AlInMgO4 (space group R3m), +1% uniaxial strain along [0001] | DFT-PBEsol | E_strained − E_unstrained: 0.625 meV atom⁻¹ | uniaxial tensile stress (negative in compression): 1.974 GPa
NaBrF2 (space group P6_3/mmc), -1.5% uniaxial strain along [0001], other dimensions held | DFT-r2SCAN | E_strained − E_unstrained: 0.958 meV atom⁻¹ | uniaxial tensile stress (negative in compression): -1.140 GPa
MgCaSeS (space group Amm2), -3.6% uniaxial strain along [010] | DFT-r2SCAN | E_strained − E_unstrained: 6.905 meV atom⁻¹ | uniaxial tensile stress (negative in compression): -2.624 GPa
Rb2LiIrBr6 (space group P-3m1), +1.2% biaxial strain in the (11-20) plane | r²SCAN+SOC | E_strained − E_unstrained: 0.722 meV atom⁻¹ | average in-plane stress (tensile positive): 0.306 GPa
MoHgO4 (space group C2/c), +2.4% biaxial strain in the (100) plane | DFT-PBEsol | E_strained − E_unstrained: 3.692 meV atom⁻¹ | average in-plane stress (tensile positive): 1.732 GPa
PtS2Cl2 (space group C2/m), +0.8% uniaxial strain along [010] | vdW-DF3-opt2 | E_strained − E_unstrained: 0.352 meV atom⁻¹ | uniaxial tensile stress (negative in compression): 0.813 GPa
HgCdSTe (space group Cm), +3.6% shear strain between [010] and [001] | DFT-PBEsol | E_strained − E_unstrained: 1.886 meV atom⁻¹ | shearing stress: 0.572 GPa
ZnSiPSb (space group Cc), -0.75% biaxial strain in the (001) plane | CHGNet 0.3.0 (machine-learned potential) | E_strained − E_unstrained: 0.256 meV atom⁻¹ | average in-plane stress (tensile positive): -0.230 GPa
SnCu4 (space group I4/m), +1.6% biaxial strain in the (001) plane | DFT-HSE06 (remark: doubtful) | E_strained − E_unstrained: 1.733 meV atom⁻¹
TiPbSc2O6 (space group R3), +3.6% biaxial strain in the (0001) plane, other dimensions held | MACE-MPA-0 (machine-learned potential) | E_strained − E_unstrained: 33.97 meV atom⁻¹ | average in-plane stress (tensile positive): 10.91 GPa
SiGeN2O (space group P1), -0.75% biaxial strain in the (001) plane | DFT-r2SCAN | E_strained − E_unstrained: 1.021 meV atom⁻¹ | average in-plane stress (tensile positive): -1.789 GPa
GaLiSSe (space group I2_12_12_1), -3% biaxial strain in the (010) plane, other dimensions held | DFT-r2SCAN | E_strained − E_unstrained: 12.89 meV atom⁻¹ | average in-plane stress (tensile positive): -3.402 GPa